Computed values

| compound | case | functional | remark | result |
|---|---|---|---|---|
| free-standing (001) slab of antipolar orthorhombic (Pbca) HfO$_{2}$ with 6 cation layers | indexed on a 10.0 × 5.2 × 5.0 Å cell, bare, doped with 2 N for O and 1 O vacancy per 52 Å² cell, dopants in the second cation layer | r2SCAN+rVV10 | not checked against measurements; includes a move of the O vacancy to the surface; the k-mesh can miss a band edge | ionization potential (IP) at the face nearest the dopants 6.96 eV; IP (far surface) 7.09 eV; dopant-side electron affinity 3.17 eV; electron affinity of the far surface 3.29 eV; calculated electronic band gap (counting any surface states) 3.79 eV |
| (101) surface of α-cristobalite SiO$_{2}$ with 4.9 Q³ silanols/nm² | band of the O-H stretch of OH bonded to Al and Hf (one mode per cell) at the reacting site after the step Hf-O-H* + AlMe3 → Hf-O-AlMe2* + CH4 (earlier: HfCl4 binds at O-H and loses Cl as HCl, then H2O replaces the grafted group's Cl with OH, releasing HCl (three times)), 1.6 nm² per periodic cell | DFT-PBEsol | not checked against measurements; the product may have lower forms | out-of-plane IR intensity per cell 25 km/mol |
| HCHO* dissociating to HCO* + H* on Ru(0001) at 3.1 Me-amd/nm² | 1.59 nm² cell, Me-amd: N,N'-dimethylacetamidinate | rev-vdW-DF2 | this method missed its lab check on clean surfaces' barriers; the clean surface's cell may differ in width | E$_{TS}$(covered) − E$_{TS}$(clean), both relative to the gas phase 0.14 eV |